Simulation summary

According to r²SCAN, Pd6Zn2B (Fm-3m) has a formation energy of -0.4 eV per atom. At the r²SCAN level, monoclinic Ag2IrF7 (C2/c, #15) shows a formation energy of -1.4 eV per atom. According to r²SCAN, monoclinic Na2Ga2O3 (C2/m, #12) has a formation energy of -1.8 eV per atom. According to r²SCAN, Ca3Ni4In2 (C2/m) has a formation energy of -0.2 eV per atom. According to r²SCAN, orthorhombic LaYGa3 (Cmcm, #63) has a formation energy of -0.8 eV per atom. At the r²SCAN level, Sr2NiCu3Ge4 (P-4m2) shows a formation energy of -0.4 eV per atom. At the r²SCAN level, K2Co2PdSe4 (Fmmm) shows a formation energy of -0.7 eV per atom. According to r²SCAN, Rb6Au2O (P21/c) has a formation energy of -0.5 eV per atom. At the r2SCAN+rVV10 level, C21H28N2O6 (P1) shows a formation energy of -0.2 eV per atom. According to r²SCAN, monoclinic Ti8GaSi2 (C2/m, #12) has a formation energy of -0.4 eV per atom. According to r2SCAN+rVV10, Cs3Tm11Te18 (C2/m) has a formation energy of -1.7 eV per atom. At the r²SCAN level, rhombohedral SrPt2In (R-3m, #166) shows a formation energy of -0.8 eV per atom. At the r2SCAN+rVV10 level, triclinic C6H7Cl2N (P-1, #2) shows a formation energy of -0.2 eV per atom. At the r²SCAN level, monoclinic La3Al2Ge4 (C2/m, #12) shows a formation energy of -0.7 eV per atom. At the r²SCAN level, Zr2Ru5Si2Sb (P4/mbm) shows a formation energy of -0.7 eV per atom. At the r2SCAN+rVV10 level, monoclinic BaLaAs2S6 (P2_1/c, #14) shows a formation energy of -1.3 eV per atom. At the r²SCAN level, Mg5ZrAu6 (Immm) shows a formation energy of -0.6 eV per atom. According to r²SCAN, orthorhombic Y2BiSbO8 (Cmmm, #65) has a formation energy of -2.3 eV per atom. At the r²SCAN level, DyAl3C3 (P63/mmc) shows a formation energy of -0.4 eV per atom. According to r²SCAN, orthorhombic Sr3Ru2Ge7 (Cmmm, #65) has a formation energy of -0.4 eV per atom. According to r²SCAN, tetragonal NbRu2Au (P4/mmm, #123) has a formation energy of -0.1 eV per atom. At the r2SCAN+U level, K2Fe(SeO4)2·2H2O (P-1) shows a formation energy of -1.3 eV per atom. At the r²SCAN level, monoclinic Ti7Bi4 (C2/m, #12) shows a formation energy of -0.2 eV per atom. According to r2SCAN+rVV10, Hg2BrF2 (P-1) has a formation energy of -1.2 eV per atom. At the r2SCAN+rVV10 level, rhombohedral Ag2ZrCl6 (R-3, #148) shows a formation energy of -1.5 eV per atom. According to r²SCAN, rhombohedral Hf2Ir3In2 (R-3m, #166) has a formation energy of -0.8 eV per atom. At the r2SCAN+rVV10 level, monoclinic C17H19NO2S (Cc, #9) shows a formation energy of -0.2 eV per atom. At the r2SCAN+rVV10 level, CsPuSeS (R3m) shows a formation energy of -1.9 eV per atom. According to r2SCAN+rVV10, hexagonal NaMgBr3 (P-6c2, #188) has a formation energy of -1.7 eV per atom. At the r2SCAN+rVV10 level, orthorhombic Ba2CdSe3 (Pnma, #62) shows a formation energy of -1.9 eV per atom. At the r²SCAN level, Cs3Rb2CeF9 (P-3m1) shows a formation energy of -3.3 eV per atom. According to r²SCAN, triclinic CaHf15O31 (P1, #1) has a formation energy of -3.7 eV per atom.